Calculated properties

[DFT-r2SCAN] Ca2PO3N [Pnma], (010) face (remark: about 1.6 eV less on a face of like energy): electron affinity at the semilocal level = 0.86 eV, ionisation potential from a semi-local functional = 5.43 eV
[r2SCAN+rVV10] SrBe(AsO4)F [Cc], (010) surface (remark: a learned potential puts a cut that couldn't be used 0.27 J/m² lower): electron affinity at the semilocal level = 4.18 eV, ionisation potential from a semi-local functional = 9.41 eV